With PBE, we obtain for RbI3 [I4/mmm] (remark: doubtful: it relaxed to a cell whose proportions differ from the given one's by over 8%) a lowest optical-branch frequency at the BZ center (negative for an imaginary mode) of -34.47 cm^-1.